Calculated properties

Q: What does r2SCAN+rVV10 give for the reaction [C4H9S]* + RuCpEt(CO)2 → [C4H9S]Ru(C5H5)Et(CO)* + CO (RuCpEt(CO)2 = dicarbonyl(cyclopentadienyl)(ethyl)ruthenium) at a full inhibitor layer of butanethiol (bound by BuSH → C4H9S* + ½ H2; 5.7 per nm²), less one molecule per cell, on bare Ru(0001) (1.57 nm² cell) (remark: not checked against measurements; from a constrained structure, not a true saddle)?
A: The energy of the transition state with respect to the separated reactants is 2.06 eV and the activation energy from the adsorbed state is 2.66 eV.

Q: What does rev-vdW-DF2//r2SCAN+rVV10 give for the reaction [C5H7O2]* + Hf(OtBu)4 → OtBu* + [C5H7O2]Hf(OtBu)3 (Hf(OtBu)4 = tetrakis(tert-butoxo)hafnium) at a full inhibitor layer of acetylacetone (enol) (bound by Hacac + NH2* → C5H7O2* + NH3; 3.4 per nm²), less one molecule per cell, on amorphous Si3N4 with 4.3 NH2 and 4.3 NH per nm² (1.16 nm² cell) (remark: not checked against measurements; from a constrained structure, not a true saddle; its edge-sharing tetrahedra may be unusually reactive; one patch of a glass that a learned potential made; the slab has a lower form)?
A: The energy of the transition state with respect to the separated reactants is 3.77 eV.

Q: What does ωB97M-V//r2SCAN+rVV10 give for the reaction O-H* + Hf(NO3)4 → O-Hf(NO3)3* + HNO3 at a full inhibitor layer of acetic acid (bound by AcOH + OH* → C2H3O2* + H2O; 3.4 per nm²), less one molecule per cell, on a-SiO$_{2}$ with an OH site density of 4.1 sites/nm² (1.45 nm² supercell) (remark: not checked against measurements; one patch of a glass that a learned potential made; the slab has a lower form)?
A: The energy of the transition state with respect to the separated reactants is -0.59 eV, the activation energy from the adsorbed state is 0.91 eV, the shift of the transition-state energy by the inhibitor, inhibited less uninhibited surface, each at its best site is -0.03 eV, the energy of the adsorbed products relative to the separated reactants is -0.67 eV and the reaction energy including product desorption, relative to the separated reactants is -0.06 eV.

Q: What does rev-vdW-DF2//r2SCAN+rVV10 give for the reaction [C2H6N]* + Ru(EtCp)2 → EtCp* + [C2H6N]Ru(EtCp) (Ru(EtCp)2 = bis(ethylcyclopentadienyl)ruthenium) at a full inhibitor layer of bis(dimethylamino)dimethylsilane (bound by SiMe2(NMe2)2 → SiC4H12N* + C2H6N*; 1.3 per nm²) on bare W(110) surface (1.48 nm² supercell) (remark: not checked against measurements; from a constrained structure, not a true saddle)?
A: The energy of the transition state with respect to the separated reactants is 4.19 eV and the activation energy from the adsorbed state is 4.82 eV.

Q: What does optB88-vdW//r2SCAN+rVV10 give for the reaction Hf(NMe2)4 → C8H23HfN4* + H* (by C-H scission, on the surface's metal atoms; Hf(NMe2)4 = tetrakis(dimethylamido)hafnium) at a full inhibitor layer of butanal (bound by butanal → C4H7O* + ½ H2; 5.6 per nm²), less one molecule per cell, on bare TiN(100) (1.78 nm² cell) (remark: not checked against measurements; a higher saddle may lie on the way; an unconfirmed saddle)?
A: The energy of the transition state with respect to the separated reactants is 1.44 eV, the activation energy from the adsorbed state is 2.48 eV and the shift of the transition-state energy by the inhibitor, inhibited less uninhibited surface, each at its best site is 3.21 eV.

Task: estimate the optB88-vdW//r2SCAN+rVV10 result for the reaction O-[C6H15Si]* + MoO2Cl2 → O-MoOCl2(O[C6H15Si])* at a full inhibitor layer of butyl(dimethylamino)dimethylsilane (bound by SiMe2(nBu)(NMe2) + H* → SiC6H15* + C2H7N; 2.7 per nm²) on a-Al$_{2}$O$_{3}$ with an OH site density of 7.2 sites/nm² (1.11 nm² supercell) (remark: not checked against measurements; a higher saddle may lie on the way; an unconfirmed saddle; one patch of a glass that a learned potential made; the slab has a lower form).
Answer: energy of the transition state with respect to the separated reactants 0.73 eV and activation energy from the adsorbed state 1.29 eV